{"compound": "Cs2PbGeI2Br4", "space_group": "I4/mmm", "method": "PET-OMat-S (machine-learned potential)", "heat of formation [eV/atom]": -1.2}
{"compound": "O4WZn", "space_group": "C2/c", "system": "isolated sheet, 1-layer-thick film", "method": "LDA", "heat of formation [eV/atom]": -2.2}
{"compound": "LaYNb2O8", "space_group": "C2", "method": "r2SCAN", "remark": "doubtful: it includes the strain energy of another functional's geometry", "heat of formation [eV/atom]": -3.4}
{"compound": "ordered Ga0.75Al0.25N", "space_group": "Cm", "method": "MACE-MPA-0+D3(BJ) (machine-learned potential)", "heat of formation [eV/atom]": -0.9}
{"compound": "1T-TaS2", "space_group": "P-3m1", "system": "sheet, 1 layer", "method": "PBE+D3(BJ)", "heat of formation [eV/atom]": -1.0}
{"compound": "SnBiSbTe4", "space_group": "R3m", "system": "sheet, 1 layer", "method": "MS2", "remark": "doubtful: it includes the strain energy of another functional's geometry", "heat of formation [eV/atom]": -0.2}
{"compound": "Cl6NiTi", "space_group": "R3", "method": "PBE+D3(BJ)", "heat of formation [eV/atom]": -1.3}
{"compound": "Nowotny–Juza LiPZn", "method": "r2SCAN+D3(BJ)", "heat of formation [eV/atom]": -0.7}
{"compound": "FeCoB2", "space_group": "Pmn21", "method": "PET-OMat-S (machine-learned potential)", "heat of formation [eV/atom]": -0.4}
{"compound": "CsI6RbSn", "space_group": "F-43m", "method": "PET-OMAD-S (machine-learned potential)", "heat of formation [eV/atom]": -1.0}
{"compound": "WSSe", "space_group": "R3m", "method": "PBEsol+D3(BJ)-ATM", "heat of formation [eV/atom]": -0.8}
{"compound": "ordered Bi2Se1.5STe0.5", "space_group": "Cm", "method": "PET-OMat-S+D3(BJ) (machine-learned potential)", "heat of formation [eV/atom]": -0.4}
{"compound": "Al3Lu", "space_group": "P63/mmc", "method": "r2SCAN", "heat of formation [eV/atom]": -0.4}
{"compound": "ordered Ga2Te1.5S0.5Se", "space_group": "P1", "method": "PBEsol", "heat of formation [eV/atom]": -0.4}
{"compound": "AlB3N4", "space_group": "P-43m", "method": "PET-OMAD-S (machine-learned potential)", "heat of formation [eV/atom]": -1.1}
{"compound": "Cr2N5Ti3", "space_group": "R-3m", "method": "r2SCAN", "remark": "not the ground state; doubtful: it includes the strain energy of another functional's geometry", "heat of formation [eV/atom]": -1.5}